With r2SCAN molecular dynamics, we obtain for the recoil ejection of HfF from the surface of reconstructed bare monoclinic HfO2(001) with 5.7 nm⁻² of O sites then each taken by 2 F (kick along the outward normal to the group HfF as a whole, which has 3 Hf-O and 3 Hf-F bonds to the surface and whose Hf lies 1.69 Å below the highest atom, 1.06 nm² cell at 0 K) (remark: not checked against measurements; may be off, as the trajectory didn't conserve energy well) a kinetic energy left in the outward centre-of-mass motion of HfF4 once free of the surface, estimated for a recoil of 12.41 eV of 0.26 eV.